AgNiY (Cmcm) | r2SCAN | ΔEf -0.27 eV/atom
AlSiTe (R3̄m) | r2SCAN+rVV10 | volume per atom 27.1 Å^3/atom
FeLaTeO₆ (P3̄1c) | r2SCAN | shear modulus of elasticity 55 GPa | modulus of elasticity in tension 146 GPa
TiZr₃O₈ (P1), (010) facet | band alignment in G0W0 (on r2SCAN's bands) | G0W0 ionization potential of the most stable surface 8.92 eV | G0W0 electron affinity of the most stable surface 3.62 eV
ZnHfF6 (Fm-3m) | r2SCAN+rVV10 | volumetric mass density 4.63 g/cm3 | energy relative to the most stable decomposition products 50 meV per atom | cohesive energy (E_coh) 5.22 eV/atom
Cd3BeTe4 (I-42m), elements: metals | r2SCAN+rVV10 | minimum site-exchange energy of two unlike atoms 0.22 eV
LiSiF₅ (C2/c) | r2SCAN+rVV10 | magnetization M 0.00 μ_B/atom
CrPdTe₄ (P2/m) | r2SCAN+rVV10 | ΔEf -0.35 eV/atom
Al35WN36 (Cm) | r2SCAN | magnetization M 0.00 μ_B/atom
rock-salt LaS (Fm-3m) | r2SCAN | ΔEf -2.44 eV/atom; vs measured: formation enthalpy = -456 kJ/mol, or -2.363 eV/atom (298 K)
AlIr₃Sc₂ (Cmmm), (100) facet | PBEsol | E_surf 2.21 J m-2
Bi₄As₂Se₃ (P3̄m1), interstitial cobalt (Coᵢ) | the study of a defect (r2SCAN+rVV10, against HSE06's band edges) | E_form (mid-gap Fermi level, growth conditions favoring the defect) 1.56 eV | midgap interstitial formation energy E_form relative to the elemental phase 0.62 eV
InMgLiSe₃ (Cm) | r2SCAN+rVV10 | bulk elastic modulus 40 GPa
ZnNi₆Nb₆ (R3̄m) | r2SCAN | largest atomic magnetic moment 0.30 μB | magnetic polarization J 0.08 T | abs((N_↑ − N_↓)/(N_↑ + N_↓)) at EF 6 % | energy by which FM order is favored over the best competing order 6 meV per magnetic atom
FeAsSe (P21/c) | r2SCAN | bulk elastic modulus 136 GPa
Cu3Ni4MnV16O48 (C2) | HSE06 | volume per atom 13.3 Å^3/atom
CuMg₂Li₂ (R3̄m), (112̄0) facet | r2SCAN | vacuum work function 3.70 eV
Ir₃Sc₂Ge₅ (Ibam), (010) facet | r2SCAN | vacuum work function 4.30 eV
V6O11 (P-1) | HSE06 | theoretical minimum direct band gap 1.25 eV | volumetric mass density 4.69 g/cm3 | energy relative to the most stable decomposition products 20 meV per atom
Ga₂NiLu (Cmcm), (010) facet, no spin | r2SCAN | E_surf 1.44 J m-2
InPt₂SrGe (P4/nmm) | r2SCAN | magnetization M 0.00 μ_B/atom
bismuth oxyselenide (Bi₂O₂Se) (I4/mmm), (001) facet | r2SCAN+rVV10 (remark: about 1.1 eV less on a face of like energy) | electron affinity at the semilocal level 4.67 eV | semilocal ionization energy 5.53 eV; vs measured: Bi2O2Se (I4/mmm): ionisation energy = 5.1 eV (n-type, valence band level)
CuMg14AlO16 (Pmmm) | r2SCAN | optical dielectric constant calculated with r2SCAN 3.19
BeHg₄Se₅ (I4̄), beryllium interstitial (Beᵢ) | a hydrogen-like model (on r2SCAN+rVV10's band mass) (remark: a hydrogen-like estimate) | donor ionization energy ΔED from the conduction band edge 0.00 eV | deepest defect level measured from the nearest band edge 0.01 eV